Calculated properties

With r²SCAN, we obtain for interstitial Na in diamond-cubic Ge (space group Fd-3m) (in the lowest form on its migration path) (remark: this method missed its lab check) an isotropic principal value of the elastic dipole (positive if it expands the crystal) (charge +1, Fermi level at the valence band top) of 8.0 eV.

With RPBE + transition-state theory with a kT/h prefactor, we obtain for V_O near the a-HfO2/a-InGaZnO4 interface (0.5 Å into the amorphous InGaZnO4 from interface 2, total charge 0, reaction: the O vacancy + H2 → 2 H on its cations) (remark: one path at one site in one model; the H2 is bound to the site; not checked against measurements) a log10 of the zero-point-corrected reverse rate per second (at 125 °C) of 8.0 and a log10 of the zero-point-corrected reverse rate per second (at 400 °C) of 10.2.

With r²SCAN, we obtain for a Ga atom (bonded to 4 O; 3.82 Å from the defect) at an O vacancy (charge 0; the missing O was bonded to 2 In and 2 Zn; nearest metals In at 1.8 Å, In at 2.2 Å, Zn at 2.4 Å, Zn at 3.0 Å and Zn at 3.4 Å) in amorphous indium gallium zinc oxide with an atomic ratio of In:Ga:Zn = 1:1:4 (remark: not checked against measurements; a learned potential made the glass; it may ionize in a larger cell; with the core hole its sign may differ) an initial-state Ga 1s binding-energy shift (relative to its element's mean in the defect-free film) of -0.22 eV and an initial-state Ga 1s binding-energy shift (relative to the same atom without the defect) of -0.02 eV.

Calculations on an F atom (bonded to Ti; one of 2 alike) of intact adsorbed TiF4 on adsorbate-free Ir(111) (adsorbed at an areal density of 0.98/nm²) with PBEsol ΔSCF on r2SCAN+rVV10 geometries (remark: its lab check passed, but had no case like this) yield a core-level F 1s binding energy (from the Fermi level, calibrated to one measured line) of 683.33 eV.

Calculations on cubic RuAl (space group Pm-3m) ([100] compression with full transverse and shear relaxation) with r²SCAN yield a distance between the Ru-Ru neighbours that the load stretches most (at 10% compressive strain) of 3.082 Å, a distance between the Ru-Ru neighbours that the load stretches most (at 12% compressive strain) of 3.104 Å, a distance between the Ru-Ru neighbours that the load stretches most (at 14% compressive strain) of 3.130 Å and a distance between the Ru-Ru neighbours that the load stretches most (at 16% compressive strain) of 3.163 Å.

Calculations on the band of the rock of CH3 bonded to Si (mixed with the antisymmetric Si-C stretch of CH3 bonded to Si; the 2nd highest in wavenumber of 3 such; 2 modes per cell) at the reacting site after the step O-H* + SiMe3(NMe2) → O-SiMe3* + HNMe2 on (-111) facet of monoclinic ZrO2 hydroxylated to 4.5 bridging OH sites per nm² (computational cell 1.3 nm² in area) with PBEsol (remark: such values missed their lab check in r2SCAN+rVV10; the product may have lower forms) yield a harmonic wavenumber (intensity-weighted mean) of 732 cm-1.

With scalar-relativistic ωB97M-V, we obtain for a free pair of neutral tin and gold atoms (lowest potential curve found, separated-atom asymptote set to zero) (remark: not checked against measurements) an interaction energy (0.4 Å apart) of 8580.0 eV, an interaction energy (0.45 Å apart) of 5981.8 eV, an interaction energy (0.5 Å apart) of 4316.9 eV, an interaction energy (0.6 Å apart) of 2411.5 eV, an interaction energy (0.7 Å apart) of 1393.1 eV and an interaction energy (0.8 Å apart) of 827.3 eV.

With RPBE//rev-vdW-DF2, we obtain for the reaction TaH3Cp2* + H* → TaH2Cp2* + H2* on Si-terminated TaSi2(10-12) (remark: this method puts whole depositions too far uphill) a reaction energy (each species adsorbed separately) of -0.34 eV.

With PBEsol, we obtain for MnP-structure NiSi(010) / 7-plane Ti-terminated rock-salt TiN(111) / MnP-structure NiSi(010) (bottom/middle/top, surface cell ratio 4:15:4, ε_max = 3.7%, in-plane rotation of close-packed rows between adjacent crystals 5° (lower interface), 5° (upper interface)) (remark: the same calculation in r2SCAN missed its lab check; an idealized interface) a work of adhesion (between the TiN and the upper NiSi) of 4.42 J/m².

With r2SCAN on r2SCAN+rVV10 geometries, we obtain for the reaction Si-O + HF → Si-F + H-O of one molecule with one Si-O bond in amorphous SiOₓ with x = 1.5 (modelled as Si44O66) (at one 1.65 Å bond picked for a low transition state, with the attacked Si bonded to 3 O and 1 Si, and the leaving O to 2 Si at an angle of 136° to the bond) (remark: not checked against measurements; the glass is a bond-switching model) an energy of the molecule beside the bond before it reacts (relative to the free gas and the empty glass) of -0.29 eV.

With ωB97M-V/SMD//B3LYP-D4, we obtain for the aqueous cleavage of the Si-O bond of SiH(OH)2-OSiH3 (a cluster model of hydrogen silsesquioxane) by acid hydrolysis with H3O⁺ (with 3 extra explicit water molecules and 1 M etchant, via an associative route) (remark: this method missed its lab check; probably too high, as the hydronium must stay beside the bond) an electronic energy of the reactant complex relative to the separated reactants of -36.9 kJ/mol, an electronic energy of the first transition state relative to the separated reactants (Si-O forms and H transfer) of 15.5 kJ/mol, an electronic energy of the intermediate relative to the separated reactants (adduct) of 12.9 kJ/mol, an electronic energy of the second transition state relative to the separated reactants (Si-O breaks and H transfer) of 21.2 kJ/mol and an electronic energy of the product complex relative to the separated reactants of -20.1 kJ/mol.

With HSE06 ΔSCF on r2SCAN geometries, we obtain for an O atom (neighbours Ga at 1.87 Å (which has 4 O), In at 2.15 Å (6 O), In at 2.19 Å (5 O), In at 2.62 Å (5 O); 2.85 Å from the defect) at interstitial H (charge -1; as H on metal; nearest metals In at 1.7 Å, Ga at 2.6 Å, Zn at 2.7 Å, Ga at 2.8 Å and Zn at 3.1 Å) in amorphous In-Ga-Zn oxide (In:Ga:Zn = 2:1:3) (remark: not checked against measurements; a learned potential made the glass; usually not the lowest form at this charge; includes a lasting rearrangement of the glass; without the cell's charged background, about 0.2 eV higher per unit of positive charge) a core-level O 1s binding-energy shift (relative to its element's mean in the defect-free film) of 0.37 eV.

Calculations on the reaction CHNH* → CNH* + H* on Si-terminated IrSi(011) (axes b < a < c) with RPBE//rev-vdW-DF2 (remark: not checked against measurements) yield a reaction energy (each species adsorbed separately) of 0.48 eV.

Calculations on Pd hopping between interstitial positions in monoclinic HfZrO4 (space group Pc) (an ordered alloy, path: the lowest for long-range travel along one line, charge +2) with r²SCAN (remark: a rival form or path lies close; not checked against measurements) yield a lowest principal value of the saddle's elastic dipole less the ground state's orientation average (positive if it expands the crystal) of -10.6 eV, a middle principal value of the saddle's elastic dipole less the ground state's orientation average (positive if it expands the crystal) of 5.8 eV and a highest principal value of the saddle's elastic dipole less the ground state's orientation average (positive if it expands the crystal) of 25.8 eV.

With r2SCAN-D4//ωB97X-D3(BJ), we obtain for the gas-phase dissociative electron attachment e⁻ + FeCp(SiH3)(CO) → FeCp(CO)⁻ + SiH3 (remark: not checked against measurements) a thermochemical threshold energy at 0 K of 1.25 eV.

With r2SCAN+rVV10, we obtain for acetylacetone (enol) adsorbed on bare β-Si3N4(0001) (intact molecule, surface coverage 0.67 nm^-2) (remark: the surface is metastable, as it has a lower form; at best metastable, as a reacted form is lower in r2SCAN+rVV10) a shortest bond from adsorbate C to surface Si of 2.00 Å, a shortest bond from adsorbate O to surface Si of 1.70 Å and a shortest bond from adsorbate C to surface N of 1.44 Å.

With PBEsol, we obtain for polar orthorhombic (Pca21) Hf0.5Zr0.5O2 with Cr on 6.25% of the cation sites and compensating vacancies on 1.56% of the O sites (stress-free, one quasi-random Hf15Zr15Cr2O63 cell, lowest unconstrained path found for polarization reversal in 32 formula units) (remark: not checked against measurements; the saddle is unconfirmed) a switching barrier of 37.7 meV per formula unit.

With harmonic transition-state theory on r2SCAN+rVV10//rev-vdW-DF2, we obtain for the reaction SiCl2N(CH3)2* → SiClN(CH3)2* + Cl* on Ru/Si-terminated CsCl-type RuSi(110) (remark: the same calculation in rev-vdW-DF2 missed its lab check on barriers) a log10 of the forward rate constant in s⁻¹ (200 °C) of 7.4, a log10 of the forward rate constant in s⁻¹ (300 °C) of 8.5, a log10 of the forward rate constant in s⁻¹ (400 °C) of 9.2 and a log10 of the backward rate constant in s⁻¹ (300 °C, per site at unit coverages) of 10.3.

Calculations on an extra Sn atom in amorphous Al2O3 (charge +4, Fermi level at mid-gap, mean over cells' lowest sites) with DD-PBE0 on r2SCAN geometries (remark: not checked against measurements; a learned potential made the glass) yield a solution energy (against a free Sn atom) of -0.46 eV.

With rev-vdW-DF2, we obtain for a single Ir adatom on a free monolayer of MoS2, with one top S in 16 missing (non-reacted adsorption configuration) (remark: the same calculation in r2SCAN+rVV10 missed its lab check) a binding energy against the free atom (positive if bound) of 5.64 eV.

With transition-state theory on r2SCAN+rVV10, we obtain for the reaction Si3H8(g) + H* → Si2H5* + SiH4(g) (exchange with a surface group; the molecule's Si atom gives one of its own H atoms to the leaving group, and takes the surface's) at a surface Ge atom next to Si on Si(001) surface with a 2×1 surface unit cell and H termination (slab model with a 2.36 nm² lateral cell) (remark: not checked against measurements) a log10 of the rate of crossing the barrier in s⁻¹ (from the gas at 1 Torr, per free site, 400 °C) of -9.6, a log10 of the rate of crossing the barrier in s⁻¹ (from the gas at 1 Torr, per free site, 600 °C) of -7.0, a log10 of the rate of crossing the barrier in s⁻¹ (from the gas at 1 Torr, per free site, 800 °C) of -5.4, a log10 of the rate of crossing the barrier in s⁻¹ (from the gas at 1 Torr, per free site, 1000 °C) of -4.2, a log10 of the rate constant of crossing the barrier in s⁻¹ (from the adsorbed state, 400 °C) of -0.4 and a log10 of the rate constant of crossing the barrier in s⁻¹ (from the adsorbed state, 600 °C) of 2.7.

Calculations on the band of the antisymmetric N-H stretch of NH2 bonded to Si (4 modes per cell) at the reacting site before the step N-H* + MoO2Cl2 → N-MoO2Cl* + HCl on fully passivated Si(100)-2×1 with one NH2 on each dimer atom along one side of the row and one H on each along the other (computational cell 1.2 nm² in area) with PBEsol yield a mean length of the stretching bonds of 1.024 Å.

Calculations on an ordered monolayer of the sulfonic acid C18H38O3S (R-SO3H → RSO3* + ½ H2, R = octadecyl) on bare Mo(110) substrate (coverage 3.58 molecules nm⁻², 1 per surface cell) with r2SCAN+rVV10 on rev-vdW-DF2 geometries (remark: this kind of calculation missed its lab check; such changes were mostly too negative) yield a change in work function on coating of -2.82 eV.

With PBEsol, we obtain for V_O-mediated S_O diffusion in alpha-Al2O3 (path: the lowest for long-range travel, charge +2) (remark: a rival form or path lies close; not checked against measurements) a lowest principal value of the saddle's elastic dipole less the ground state's orientation average (positive if it expands the crystal) of -4.5 eV, a middle principal value of the saddle's elastic dipole less the ground state's orientation average (positive if it expands the crystal) of 10.6 eV and a highest principal value of the saddle's elastic dipole less the ground state's orientation average (positive if it expands the crystal) of 13.6 eV.